Simulation summary

## ZnSnSeO6 (P312), on the lattice of CdSnSeO6
DFT-LDA results
calculated band gap: 0.63 eV

## AgCd2InS4 (I-42m), -3% biaxial strain in the (001) plane
r2SCAN meta-GGA results
lattice constant a: 5.716 Å
lattice constant c: 12.03 Å
density: 4.864 g/cm³
mean distance to the nearest neighbour: 2.495 Å
shortest distance from Cd to its first shell of neighbours: 2.533 Å
longest distance from Cd to its first shell of neighbours: 2.533 Å

## tetragonal SnScMg$_{2}$ (P4/mmm)
PET-OMAD-S (machine-learned potential) results
remark: without LO-TO splitting
highest zone-center phonon: 261 cm-1

## Rb2PtS2 (Immm), on the lattice of K2PtS2
DFT (PBEsol) results
calculated band gap: 1.21 eV